Relaxed structures from a DFT study of acac adsorbed on Al-terminated Ni2Al3(10-11)

They can include metastable forms and reference structures, such as a clean host or a free molecule. Learned potentials proposed many of the starting structures, and made any amorphous part.

A slab (Al60C5H7Ni30O2), relaxed in rev-vdW-DF2 with the first 50 atoms held:
104
Lattice="11.7163 0 0 -5.5533 10.3166 0 0 0 25" pbc="T T F"
Al 5.361 1.13 6
Al 1.908 3.193 6
Al -1.546 5.256 6
Al 6.716 7.32 6
Al 3.262 9.383 6
Al 2.685 0.572 6.107
Al 8.154 1.882 6.054
Al -0.769 2.635 6.107
Al 4.7 3.946 6.054
Al 7.493 4.698 6.107
Al 1.246 6.009 6.054
Al 4.039 6.762 6.107
Al -2.208 8.072 6.054
Al 0.585 8.825 6.107
Al 6.055 10.136 6.054
Ni 9.837 0.777 7.418
Ni 6.383 2.841 7.418
Ni 2.929 4.904 7.418
Ni -0.524 6.967 7.418
Ni -3.978 9.031 7.418
Ni 7.162 0.221 7.528
Ni 3.708 2.284 7.528
Ni 0.254 4.348 7.528
Ni -3.2 6.411 7.528
Ni 5.063 8.474 7.528
Al 2.598 0.427 8.839
Al -0.856 2.49 8.839
Al 7.407 4.553 8.839
Al 3.953 6.617 8.839
Al 0.499 8.68 8.839
Al 5.391 1.179 8.892
Al 8.184 1.932 8.946
Al 1.937 3.243 8.892
Al 4.73 3.995 8.946
Al -1.517 5.306 8.892
Al 1.276 6.059 8.946
Al 6.746 7.369 8.892
Al -2.178 8.122 8.946
Al 3.292 9.433 8.892
Al 6.085 10.185 8.946
Ni 7.074 0.074 10.257
Ni 3.62 2.138 10.257
Ni 0.166 4.201 10.257
Ni -3.287 6.264 10.257
Ni 4.975 8.328 10.257
Ni 0.945 1.582 10.366
Ni 9.207 3.645 10.366
Ni 5.753 5.708 10.366
Ni 2.299 7.771 10.366
Ni -1.155 9.835 10.366
Al 8.111 1.787 11.624
Al 4.638 3.856 11.648
Al -2.258 7.976 11.647
Al 5.999 10.072 11.642
Al 2.605 0.455 11.709
Al 5.414 1.217 11.747
Al 7.426 4.579 11.71
Al -1.477 5.356 11.736
Al 1.2 5.913 11.695
Al 3.96 6.629 11.703
Al 6.767 7.417 11.75
Al 0.511 8.685 11.695
Al -0.825 2.559 11.778
Al 1.963 3.291 11.78
Al 3.317 9.472 11.771
Ni 5.671 5.544 13.134
Ni -1.251 9.666 13.125
Ni 0.818 1.442 13.229
Ni 6.403 2.904 13.223
Ni 9.059 3.426 13.176
Ni 2.22 7.62 13.197
Ni -3.922 9.079 13.245
Ni 9.89 0.858 13.265
Ni 2.976 4.989 13.287
Ni -0.45 7.047 13.275
Al 5.236 1.176 14.44
Al 7.942 1.58 14.388
Al -1.717 5.32 14.369
Al 6.816 7.23 14.448
Al 0.619 8.945 14.444
Al 5.911 9.83 14.413
Al 2.685 0.521 14.46
Al 2.09 3.078 14.511
Al 4.629 3.814 14.464
Al 7.462 4.645 14.502
Al 4.135 6.834 14.46
Al -2.267 7.92 14.473
Al 3.271 9.367 14.483
Al 1.221 5.922 14.592
Al -0.845 2.547 14.719
O -0.74 4.267 15.495
C 0.471 4.795 16.17
O -0.312 1.837 16.379
C 1.317 3.59 16.543
C 0.772 2.336 16.911
H 2.221 3.865 17.099
H -0.622 6.41 17.134
H 1.583 0.415 17.413
C 0.015 5.553 17.409
C 1.493 1.422 17.854
H 0.888 5.945 17.954
H 2.487 1.798 18.123
H -0.559 4.895 18.087
H 0.889 1.317 18.771

A slab (Al60C5H7Ni30O2), relaxed in rev-vdW-DF2 with the first 50 atoms held:
104
Lattice="11.7163 0 0 -5.5533 10.3166 0 0 0 25" pbc="T T F"
Al 5.361 1.13 6
Al 1.908 3.193 6
Al -1.546 5.256 6
Al 6.716 7.32 6
Al 3.262 9.383 6
Al 2.685 0.572 6.107
Al 8.154 1.882 6.054
Al -0.769 2.635 6.107
Al 4.7 3.946 6.054
Al 7.493 4.698 6.107
Al 1.246 6.009 6.054
Al 4.039 6.762 6.107
Al -2.208 8.072 6.054
Al 0.585 8.825 6.107
Al 6.055 10.136 6.054
Ni 9.837 0.777 7.418
Ni 6.383 2.841 7.418
Ni 2.929 4.904 7.418
Ni -0.524 6.967 7.418
Ni -3.978 9.031 7.418
Ni 7.162 0.221 7.528
Ni 3.708 2.284 7.528
Ni 0.254 4.348 7.528
Ni -3.2 6.411 7.528
Ni 5.063 8.474 7.528
Al 2.598 0.427 8.839
Al -0.856 2.49 8.839
Al 7.407 4.553 8.839
Al 3.953 6.617 8.839
Al 0.499 8.68 8.839
Al 5.391 1.179 8.892
Al 8.184 1.932 8.946
Al 1.937 3.243 8.892
Al 4.73 3.995 8.946
Al -1.517 5.306 8.892
Al 1.276 6.059 8.946
Al 6.746 7.369 8.892
Al -2.178 8.122 8.946
Al 3.292 9.433 8.892
Al 6.085 10.185 8.946
Ni 7.074 0.074 10.257
Ni 3.62 2.138 10.257
Ni 0.166 4.201 10.257
Ni -3.287 6.264 10.257
Ni 4.975 8.328 10.257
Ni 0.945 1.582 10.366
Ni 9.207 3.645 10.366
Ni 5.753 5.708 10.366
Ni 2.299 7.771 10.366
Ni -1.155 9.835 10.366
Al 8.116 1.798 11.63
Al -2.259 7.982 11.639
Al 2.593 0.41 11.651
Al -0.848 2.526 11.724
Al 4.64 3.864 11.655
Al 7.418 4.585 11.711
Al 1.199 5.921 11.66
Al 0.527 8.694 11.692
Al 5.988 10.028 11.681
Al 5.416 1.23 11.758
Al 1.96 3.286 11.772
Al -1.477 5.348 11.766
Al 3.966 6.64 11.752
Al 6.78 7.409 11.759
Al 3.302 9.471 11.757
Ni 0.84 1.438 13.119
Ni -1.216 9.662 13.12
Ni 9.911 0.789 13.247
Ni 9.087 3.488 13.201
Ni 5.644 5.536 13.191
Ni -0.475 7.087 13.231
Ni 2.207 7.567 13.232
Ni 6.454 2.921 13.252
Ni -3.959 9.13 13.289
Ni 2.924 4.943 13.355
Al 2.785 0.61 14.32
Al 8.004 1.539 14.369
Al 4.591 3.693 14.444
Al -2.335 7.902 14.426
Al 3.416 9.279 14.449
Al 5.367 1.119 14.462
Al -0.88 2.54 14.499
Al 1.986 3.056 14.527
Al 7.489 4.755 14.497
Al -1.657 5.355 14.46
Al 1.054 5.785 14.483
Al 6.636 7.375 14.452
Al 0.666 8.918 14.451
Al 4.044 6.707 14.569
Al 6.076 10.137 14.706
O -0.205 4.967 15.624
C -0.336 3.569 16.168
O 0.131 0.807 16.299
C 0.992 3.003 16.582
C 1.054 1.61 16.788
H 9.438 4.068 17.027
H 2.453 0.022 17.199
H 1.647 3.606 17.233
C -1.304 3.653 17.337
C 2.119 0.978 17.633
H 10.234 2.646 17.745
H 2.98 1.643 17.775
H -0.897 4.294 18.141
H 1.685 0.744 18.622

A slab (Al60C5H7Ni30O2), relaxed in rev-vdW-DF2 with the first 50 atoms held:
104
Lattice="11.7163 0 0 -5.5533 10.3166 0 0 0 25" pbc="T T F"
Al 5.361 1.13 6
Al 1.908 3.193 6
Al -1.546 5.256 6
Al 6.716 7.32 6
Al 3.262 9.383 6
Al 2.685 0.572 6.107
Al 8.154 1.882 6.054
Al -0.769 2.635 6.107
Al 4.7 3.946 6.054
Al 7.493 4.698 6.107
Al 1.246 6.009 6.054
Al 4.039 6.762 6.107
Al -2.208 8.072 6.054
Al 0.585 8.825 6.107
Al 6.055 10.136 6.054
Ni 9.837 0.777 7.418
Ni 6.383 2.841 7.418
Ni 2.929 4.904 7.418
Ni -0.524 6.967 7.418
Ni -3.978 9.031 7.418
Ni 7.162 0.221 7.528
Ni 3.708 2.284 7.528
Ni 0.254 4.348 7.528
Ni -3.2 6.411 7.528
Ni 5.063 8.474 7.528
Al 2.598 0.427 8.839
Al -0.856 2.49 8.839
Al 7.407 4.553 8.839
Al 3.953 6.617 8.839
Al 0.499 8.68 8.839
Al 5.391 1.179 8.892
Al 8.184 1.932 8.946
Al 1.937 3.243 8.892
Al 4.73 3.995 8.946
Al -1.517 5.306 8.892
Al 1.276 6.059 8.946
Al 6.746 7.369 8.892
Al -2.178 8.122 8.946
Al 3.292 9.433 8.892
Al 6.085 10.185 8.946
Ni 7.074 0.074 10.257
Ni 3.62 2.138 10.257
Ni 0.166 4.201 10.257
Ni -3.287 6.264 10.257
Ni 4.975 8.328 10.257
Ni 0.945 1.582 10.366
Ni 9.207 3.645 10.366
Ni 5.753 5.708 10.366
Ni 2.299 7.771 10.366
Ni -1.155 9.835 10.366
Al 1.223 5.931 11.632
Al 2.611 0.451 11.714
Al 8.095 1.811 11.652
Al -0.863 2.512 11.702
Al 1.943 3.28 11.748
Al 4.637 3.85 11.658
Al -2.256 7.988 11.654
Al 0.531 8.696 11.713
Al 5.997 10.058 11.655
Al 5.425 1.221 11.753
Al 7.452 4.598 11.759
Al -1.464 5.343 11.754
Al 3.984 6.697 11.8
Al 6.768 7.429 11.754
Al 3.315 9.485 11.776
Ni 5.665 5.541 13.031
Ni 9.904 0.877 13.248
Ni 0.83 1.415 13.195
Ni 9.065 3.482 13.238
Ni 2.95 4.935 13.208
Ni -0.466 7.061 13.236
Ni -1.226 9.675 13.157
Ni 6.416 2.908 13.262
Ni 2.216 7.547 13.283
Ni -3.926 9.132 13.274
Al 8.029 1.62 14.433
Al -0.725 2.801 14.431
Al -1.791 5.374 14.417
Al 0.991 5.631 14.364
Al 6.896 7.212 14.406
Al 2.734 0.608 14.486
Al 5.368 1.111 14.45
Al 1.943 3.139 14.45
Al 4.588 3.726 14.541
Al -2.268 7.956 14.474
Al 0.641 8.86 14.482
Al 3.293 9.351 14.471
Al 5.967 9.941 14.486
Al 7.309 4.613 14.704
Al 3.998 6.358 14.785
O 4.787 8.987 15.544
O 4.753 4.939 15.93
C 4.748 7.588 16.192
C 6.113 5.386 16.333
C 6.129 6.958 16.256
H 6.757 7.355 17.081
H 3.053 8.253 17.403
C 4.047 7.786 17.518
H 6.347 3.73 17.716
C 6.403 4.83 17.713
H 7.418 5.121 18.026
H 3.905 6.81 18.005
H 4.649 8.422 18.194
H 5.689 5.213 18.465

A slab (Al60C5H7Ni30O2), relaxed in rev-vdW-DF2 with the first 50 atoms held:
104
Lattice="11.7163 0 0 -5.5533 10.3166 0 0 0 25" pbc="T T F"
Al 5.361 1.13 6
Al 1.908 3.193 6
Al -1.546 5.256 6
Al 6.716 7.32 6
Al 3.262 9.383 6
Al 2.685 0.572 6.107
Al 8.154 1.882 6.054
Al -0.769 2.635 6.107
Al 4.7 3.946 6.054
Al 7.493 4.698 6.107
Al 1.246 6.009 6.054
Al 4.039 6.762 6.107
Al -2.208 8.072 6.054
Al 0.585 8.825 6.107
Al 6.055 10.136 6.054
Ni 9.837 0.777 7.418
Ni 6.383 2.841 7.418
Ni 2.929 4.904 7.418
Ni -0.524 6.967 7.418
Ni -3.978 9.031 7.418
Ni 7.162 0.221 7.528
Ni 3.708 2.284 7.528
Ni 0.254 4.348 7.528
Ni -3.2 6.411 7.528
Ni 5.063 8.474 7.528
Al 2.598 0.427 8.839
Al -0.856 2.49 8.839
Al 7.407 4.553 8.839
Al 3.953 6.617 8.839
Al 0.499 8.68 8.839
Al 5.391 1.179 8.892
Al 8.184 1.932 8.946
Al 1.937 3.243 8.892
Al 4.73 3.995 8.946
Al -1.517 5.306 8.892
Al 1.276 6.059 8.946
Al 6.746 7.369 8.892
Al -2.178 8.122 8.946
Al 3.292 9.433 8.892
Al 6.085 10.185 8.946
Ni 7.074 0.074 10.257
Ni 3.62 2.138 10.257
Ni 0.166 4.201 10.257
Ni -3.287 6.264 10.257
Ni 4.975 8.328 10.257
Ni 0.945 1.582 10.366
Ni 9.207 3.645 10.366
Ni 5.753 5.708 10.366
Ni 2.299 7.771 10.366
Ni -1.155 9.835 10.366
Al 8.106 1.792 11.649
Al 1.192 5.919 11.623
Al -2.266 8.004 11.599
Al 2.621 0.454 11.725
Al -0.847 2.497 11.704
Al 4.663 3.867 11.674
Al 7.417 4.587 11.734
Al 3.968 6.636 11.71
Al 0.505 8.714 11.711
Al 5.998 10.034 11.693
Al 5.421 1.22 11.767
Al 1.963 3.296 11.757
Al -1.503 5.345 11.755
Al 6.773 7.411 11.755
Al 3.331 9.469 11.765
Ni 0.882 1.42 13.168
Ni 9.104 3.463 13.167
Ni -0.465 7.016 13.212
Ni 2.171 7.573 13.15
Ni -3.963 9.107 13.183
Ni -1.276 9.657 13.212
Ni 9.893 0.849 13.283
Ni 6.436 2.911 13.279
Ni 2.999 4.976 13.285
Ni 5.646 5.575 13.305
Al -2.35 7.784 14.291
Al -0.705 2.714 14.442
Al 1.071 5.7 14.397
Al 3.126 9.403 14.446
Al 5.338 1.091 14.469
Al 8.044 1.669 14.461
Al 1.973 3.117 14.451
Al 4.585 3.697 14.493
Al 7.544 4.722 14.509
Al -1.574 5.235 14.461
Al 4.02 6.821 14.471
Al 6.835 7.314 14.508
Al 0.565 8.809 14.484
Al 2.641 0.464 14.633
Al 6.056 10.141 14.662
O 4.1 8.284 15.628
O -4.033 10.158 16.136
C 5.216 9.087 16.211
C 6.388 8.266 16.657
C -4.134 8.984 16.769
H -2.021 8.607 16.897
H 9.329 0.19 17.031
H 6.255 7.406 17.331
C 4.613 9.87 17.368
C -2.934 8.513 17.516
H 10.928 0.21 17.815
H -3.045 7.472 17.846
H 4.231 9.189 18.15
H -2.768 9.156 18.397

A slab (Al60C5H7Ni30O2), relaxed in rev-vdW-DF2 with the first 50 atoms held:
104
Lattice="11.7163 0 0 -5.5533 10.3166 0 0 0 25" pbc="T T F"
Al 5.361 1.13 6
Al 1.908 3.193 6
Al -1.546 5.256 6
Al 6.716 7.32 6
Al 3.262 9.383 6
Al 2.685 0.572 6.107
Al 8.154 1.882 6.054
Al -0.769 2.635 6.107
Al 4.7 3.946 6.054
Al 7.493 4.698 6.107
Al 1.246 6.009 6.054
Al 4.039 6.762 6.107
Al -2.208 8.072 6.054
Al 0.585 8.825 6.107
Al 6.055 10.136 6.054
Ni 9.837 0.777 7.418
Ni 6.383 2.841 7.418
Ni 2.929 4.904 7.418
Ni -0.524 6.967 7.418
Ni -3.978 9.031 7.418
Ni 7.162 0.221 7.528
Ni 3.708 2.284 7.528
Ni 0.254 4.348 7.528
Ni -3.2 6.411 7.528
Ni 5.063 8.474 7.528
Al 2.598 0.427 8.839
Al -0.856 2.49 8.839
Al 7.407 4.553 8.839
Al 3.953 6.617 8.839
Al 0.499 8.68 8.839
Al 5.391 1.179 8.892
Al 8.184 1.932 8.946
Al 1.937 3.243 8.892
Al 4.73 3.995 8.946
Al -1.517 5.306 8.892
Al 1.276 6.059 8.946
Al 6.746 7.369 8.892
Al -2.178 8.122 8.946
Al 3.292 9.433 8.892
Al 6.085 10.185 8.946
Ni 7.074 0.074 10.257
Ni 3.62 2.138 10.257
Ni 0.166 4.201 10.257
Ni -3.287 6.264 10.257
Ni 4.975 8.328 10.257
Ni 0.945 1.582 10.366
Ni 9.207 3.645 10.366
Ni 5.753 5.708 10.366
Ni 2.299 7.771 10.366
Ni -1.155 9.835 10.366
Al 8.089 1.809 11.625
Al 2.627 0.453 11.714
Al -0.852 2.508 11.691
Al 1.956 3.303 11.731
Al 4.651 3.842 11.678
Al 1.19 5.929 11.659
Al 3.965 6.669 11.739
Al -2.258 7.991 11.701
Al 0.496 8.672 11.71
Al 6 10.042 11.656
Al 5.421 1.208 11.783
Al 7.47 4.611 11.784
Al -1.485 5.358 11.762
Al 6.796 7.421 11.751
Al 3.294 9.48 11.762
Ni 5.674 5.572 13.013
Ni 0.862 1.453 13.102
Ni 9.894 0.834 13.238
Ni 9.092 3.403 13.183
Ni 2.967 4.97 13.212
Ni 2.201 7.576 13.229
Ni -3.927 9.143 13.245
Ni -1.25 9.681 13.235
Ni 6.41 2.938 13.292
Ni -0.509 7.081 13.334
Al 7.943 1.466 14.358
Al -0.73 2.652 14.44
Al 1.945 3.18 14.415
Al -1.475 5.177 14.423
Al 1.123 5.785 14.447
Al 6.461 7.497 14.4
Al 0.733 9.014 14.425
Al 3.534 9.178 14.42
Al 2.662 0.613 14.512
Al 5.243 1.23 14.49
Al 6.034 10.1 14.501
Al 4.629 3.937 14.625
Al 4.06 6.542 14.644
Al -2.376 7.966 14.62
Al 7.405 4.586 14.719
O -2.859 5.423 15.574
O 4.818 5.323 15.927
C -3.231 6.748 16.149
C 6.928 6.736 16.216
C 6.308 5.325 16.299
H 6.595 7.403 17.036
H -1.435 6.848 17.375
C -2.531 6.906 17.487
H 5.877 3.666 17.638
C 6.369 4.654 17.654
H -2.773 7.893 17.912
H 7.417 4.497 17.954
H -2.845 6.134 18.211
H 5.875 5.266 18.432
